Simulation summary

| Compound | Symmetry | Case | Method | Result |
|---|---|---|---|---|
| Al1 In1 O4 Zn1 | No. 74 | - | r2SCAN | first-shell O bond distance (max.) 2.158 Å |
| Hg1 Mg3 O4 | No. 65 | (100)-plane biaxial strain: -1.5% | PBE | first-shell O bond distance (max.) 2.399 Å; out-of-plane strain ε_⊥ for the (100) orientation 1.266 % |
| Ba1 O6 Sr1 Zr2 | No. 38 | (010)-plane biaxial strain: +3% | PBE | first-shell O bond distance (max.) 2.195 Å; out-of-plane strain ε_⊥ for the (010) orientation -1.923 % |
| NbOS | Cmmm | at 3 GPa | PBE | first-shell O bond distance (max.) 2.094 Å; volume change -1.827 % |
| O6 Si2 Ti1 | No. 21 | (100)-plane biaxial strain: -0.75% | PBEsol | first-shell O bond distance (max.) 1.799 Å; out-of-plane strain ε_⊥ for the (100) orientation 0.778 % |
| Hf1 Mo1 O5 | No. 6 | +1.5% [100] uniaxial strain | PBE | first-shell O bond distance (max.) 2.222 Å; mean transverse normal strain -0.391 % |
| Mg1 O4 Zn3 | No. 38 | -0.8% [010] uniaxial strain | r2SCAN | first-shell O bond distance (max.) 1.985 Å; mean transverse normal strain 0.299 % |
| Bi1 O6 Sr2 Ta1 | No. 25 | - | PBEsol | first-shell O bond distance (max.) 2.362 Å |
| Ta3VO10 | Pm | at 2 GPa | PBEsol | first-shell O bond distance (max.) 2.170 Å; volume change -1.305 % |
| Ge1 O6 Si2 | No. 5 | (010)-plane biaxial strain: +1.6% | PBE | first-shell O bond distance (max.) 1.759 Å; out-of-plane strain ε_⊥ for the (010) orientation -0.434 % |
| Nb2 O5 | No. 25 | - | PBEsol | first-shell O bond distance (max.) 2.127 Å |
| Ba1 O6 Sr1 Ti2 | No. 38 | - | PBEsol | first-shell O bond distance (max.) 2.073 Å |